1. Ge-doped monoclinic Hf0.5Zr0.5O2 (P21/c) with 3.12% of cation sites doped and uncompensated O vacancies on 3.12% of O sites, stress-free, one quasi-random Zr16Hf15GeO62 cell: r2SCAN+rVV10 mass density 7.775 g/cc, effective polar phonon frequency 347 cm-1